Calculations on C2N3S3 (space group P21/c) with r²SCAN+rVV10 yield an electron effective mass m* of 5.20 m_e.